Simulation summary

Compound & System & Method & Remark & Quadrupole coupling C_Q of ¹⁷O [MHz] & Field-gradient asymmetry η \\
\hline
low-density amorphous structure of InGaZnO$_{4}$ at 4.75 grams per cubic centimetre & O atom (bonded to 2 In, 1 Ga and 1 Zn at 1.87 to 2.46 Å), pristine, quenched model 3 & DFT (r2SCAN) & such values missed their lab check; a learned potential made the glass & 3.99 & 0.37 \\